When a free-standing (101) film of 10 cation layers cut from polar orthorhombic (Pca21) HfO2 (polar axis c, bare) is calculated with r2SCAN+rVV10 (remark: not checked against measurements; it may have no barrier to the lower form; only metastable), the electron potential energy in vacuum outside the positive polar surface minus that outside the negative one is -3.56 eV.
When a freestanding (001)-oriented Hf₀.₅Zr₀.₅O₂ thin film 6 cation layers thick, cut from the ferroelectric orthorhombic Pca2_1 phase (polar axis c, Hf and Zr in alternate planes, at +3% biaxial strain, with 1 × (OH⁻ added on the positive face and H⁺ added on the negative face) per 28 Å² cell) is calculated with LDA on r2SCAN+rVV10 geometries (remark: not checked against measurements; sensitive to the arrangement of H), the electron potential energy in vacuum outside the positive polar surface minus that outside the negative one is 0.72 eV.